Calculated properties

Stillinger-Weber (force field) predicts that HgZnCdSe3 (Cc, monoclinic) has a transverse speed of sound in a polycrystal of 1.987 km/s and an elastic Debye temperature of 222.8 K.

PBEsol gives PdSeO4 (C2/c, monoclinic) (uniaxial [100] strain of +3.6%) (remark: without LO-TO splitting) a top optical phonon of 800 cm-1.

r²SCAN gives NbIr2Cu (I4/mmm) an energy of formation of -0.43 eV/atom.

rVV10 gives ordered Ta0.75Nb0.25S2 (R-3m, rhombohedral) (at the lattice parameters of Ta3NbSe8) a density of states within about 0.4 eV of the Fermi level of 0.576 states/eV per atom.